First-principles data

## an O vacancy near the interface of amorphous Al2O3 on amorphous InGa3Zn2O8, 1.2 Å into the amorphous Al2O3 from interface 1
r2SCAN results
remark: one site in one model; one charge is only metastable; a nearby site is lower; a lower state of another sort isn't counted; includes a wider rearrangement of the stack; a lower structure may be missing; the same calculation in HSE06 missed its lab check
E(+2/+1) − EV, with EV of amorphous InGa3Zn2O8: 2.53 eV
E(+2/0) − EV, with EV of amorphous InGa3Zn2O8: 2.17 eV

## single oxygen vacancy flanked by 2 N that substitute for 2 O, near the interface of amorphous HfO2 on amorphous InGa3Zn2O8, 0.7 Å into the a-InGa3Zn2O8 from interface 1
TASK results
remark: one site in one model; one charge is only metastable; the defect moves or rebonds away from this site; includes a wider rearrangement of the stack; the same calculation in HSE06 missed its lab check
E(0/-1) − EV, with EV of amorphous InGa3Zn2O8: 5.72 eV
E(0/-2) − EV, with EV of amorphous InGa3Zn2O8: 3.81 eV